| compound | space group | case | method | remark | ΔE_sub [eV] |
|---|---|---|---|---|---|
| Ba2TiSnO6 | Pmm2 | N substituting for O (site 5 of 5), 1 in 24 | r2SCAN+D3(BJ) | doubtful: it includes the strain energy of another functional's geometry | 5.18 |
| montroydite (HgO) | Pnma | N substituting for O, 1 in 16 | PBE+D3(BJ) | - | 3.47 |
| Ga4AsPSb2 | Pm | Si-for-P substitution (SiP), 1/4 substitution | r2SCAN | - | 1.23 |
| o-HfO2 | Pca21 | Nb-for-Hf substitution (NbHf), 1/8 substitution | PET-OMat-S (machine-learned potential) | - | 3.78 |
| Mg4HfN4 | P-43m | O substituting for N, 1 in 16 | revTPSS | doubtful: it includes the strain energy of another functional's geometry | -1.86 |
| Cd3SSeTe | P1 | As-for-Te substitution (AsTe) (site 1 of 2), 1/4 substitution | PBE | - | 1.15 |
| SiO2 | P1 | Ag-for-Si substitution (AgSi) (site 2 of 4), 1/8 substitution | PBE | doubtful | 10.95 |
| Ge3SiO8 | Pmmm | Sb-for-Ge substitution (SbGe) (site 3 of 3), 1/12 substitution | r2SCAN | - | 3.72 |
| Au2In2SnSb | Pmm2 | Ag-for-In substitution (AgIn) (site 1 of 4), 1/8 substitution | SevenNet-0 (machine-learned potential) | - | 0.22 |
| Mg4AsCl5 | P31m | Br substituting for Cl (site 2 of 2), 1 in 15 | PBEsol | - | 0.47 |
| δ-TiN | - | As-for-N substitution (AsN), 1/16 substitution | LDA | doubtful: it includes the strain energy of another functional's geometry | 6.55 |
| WMoSe2Te2 | P-6m2 | Sb-for-Mo substitution (SbMo), 1/4 substitution | PBE | doubtful: it includes the strain energy of another functional's geometry | 2.84 |
| BaCaTi2O6 | Amm2 | Cs-for-Ba substitution (CsBa), 1/4 substitution | r2SCAN+rVV10 | - | 5.88 |
| Ti3NbAl2C2 | P3m1 | B-for-C substitution (BC) (next to 6 Ti), 1/8 substitution | PBE | - | 1.47 |
| Cd4Se3Te | P3m1 | In-for-Cd substitution (InCd) (site 2 of 4), 1/16 substitution | PET-OMat-S (machine-learned potential) | - | 0.33 |
| Sn3CuO4 | P4mm | Ga substituting for Cu, 1 in 4 | LDA | doubtful: it includes the strain energy of another functional's geometry | -1.53 |
| NbSn2S6 | P-3m1 | P-for-S substitution (PS) (site 3 of 3), 1/24 substitution | r2SCAN+D3(BJ) | - | 1.53 |
| GeSi7 | R3m | In substituting for Si (site 1 of 7), 1 in 28 | PBEsol | - | 1.16 |
| HfTi3N4 | Cmmm | Zr-for-Ti substitution (ZrTi) (site 1 of 2), 1/12 substitution | PW91 | doubtful: it includes the strain energy of another functional's geometry | 0.19 |
| Nb2C | P-3m1 | B-for-C substitution (BC), -1% biaxial strain in the (0001) plane, 1/9 doping | PBEsol | - | 0.75 |
| LaNbO4 | I41/a | Ba-for-La substitution (BaLa), 1/4 substitution | MACE-MPA-0 (machine-learned potential) | - | 3.39 |
| MoGeSi | I4mm | Ta substituting for Mo, 1 in 9 | PBEsol | - | 0.22 |
| TaSiC2 | P-4m2 | N-for-C substitution (NC), 1/16 substitution | MACE-MPA-0 (machine-learned potential) | - | -1.95 |
| marcasite-type RuSb2 | Pnnm | Pb substituting for Sb, 1 in 16 | RPBE | doubtful | 1.11 |